Ba2Mn2ZnAs2Te2 [P-4m2, no. 115] by r²SCAN+rVV10 → formation energy from the elements -1.09 eV atom⁻¹
Mn2Ir3B2 [Cmmm, no. 65] by r²SCAN → formation energy from the elements -0.20 eV atom⁻¹
Cu2W4O13 [C2/m, no. 12] by HSE → formation energy from the elements -1.86 eV atom⁻¹
barium zirconium selenide [Cmc2_1, no. 36] by r²SCAN+rVV10 → formation energy from the elements -1.89 eV atom⁻¹
In3Mo4N8 [P63/mmc] by r²SCAN → formation energy from the elements -0.30 eV atom⁻¹
CaMnTiN3 [Cmcm, no. 63] by r²SCAN → formation energy from the elements -1.25 eV atom⁻¹
sodium nickel phosphate [Fdd2, no. 43] by HSE → formation energy from the elements -2.10 eV atom⁻¹
SrNbO2 [I4/mmm, no. 139] by r²SCAN → formation energy from the elements -2.62 eV atom⁻¹
RhVS3 [R3m] by r²SCAN+rVV10 → formation energy from the elements -0.90 eV atom⁻¹
Sr3Y2P4 [Immm, no. 71] by r²SCAN → formation energy from the elements -1.40 eV atom⁻¹
ScGaO [P2/c, no. 13], spin-restricted by r²SCAN → formation energy from the elements -2.29 eV atom⁻¹
Co2Sc2Se5 [R-3m, no. 166] by r²SCAN+rVV10 → formation energy from the elements -1.06 eV atom⁻¹
Fe2(P2O7)Cl2 [P-3, no. 147] by r²SCAN → formation energy from the elements -1.90 eV atom⁻¹
AgZnGaSe3 [Cm, no. 8] by r²SCAN+rVV10 → formation energy from the elements -0.60 eV atom⁻¹
Y2Cu3As4 [P21/m] by r²SCAN+rVV10 → formation energy from the elements -0.77 eV atom⁻¹
Li3RuO4 [P2/c, no. 13] by r²SCAN → formation energy from the elements -1.81 eV atom⁻¹
BiB4N4 [R-3m, no. 166] by vdW-DF3-opt2 → formation energy from the elements -1.14 eV atom⁻¹
LiTl2CuSiTe4 [Cm] by r²SCAN+rVV10 → formation energy from the elements -0.38 eV atom⁻¹
Na2CdOF2 [I4/mmm, no. 139] by r²SCAN+rVV10 → formation energy from the elements -2.38 eV atom⁻¹
Zr2ReB3 [Cmcm, no. 63] by r²SCAN → formation energy from the elements -0.80 eV atom⁻¹
Ga2Ge [Cmce] by r²SCAN → formation energy from the elements 0.13 eV atom⁻¹
Cs2Ag4CdFe6F26 [C2/m] by r²SCAN → formation energy from the elements -2.38 eV atom⁻¹
CrSiTeO7 [P1, no. 1] by r²SCAN+rVV10 → formation energy from the elements -1.95 eV atom⁻¹
Y3BO3N2 [Pmmm, no. 47] by r²SCAN → formation energy from the elements -2.67 eV atom⁻¹
AgSnF5·H2O [Pc, no. 7] by r²SCAN → formation energy from the elements -1.91 eV atom⁻¹
HfAl4GeSb [Pmm2, no. 25] by r²SCAN → formation energy from the elements -0.14 eV atom⁻¹
IrTeF7 [P-1, no. 2] by r²SCAN+rVV10 → formation energy from the elements -1.91 eV atom⁻¹
Li3CoMnGaMo2O8 [P2] by r²SCAN+U → formation energy from the elements -1.97 eV atom⁻¹
In3AlO6 [Ia-3], no spin by r²SCAN+U → formation energy from the elements -2.23 eV atom⁻¹
MgCu2Ag [P3, no. 143] by r²SCAN → formation energy from the elements -0.09 eV atom⁻¹
Pt2CrTe2 [R3m, no. 160] by r²SCAN → formation energy from the elements -0.14 eV atom⁻¹
Na4Mn2Sc3RhS10 [P3m1] by r²SCAN → formation energy from the elements -1.61 eV atom⁻¹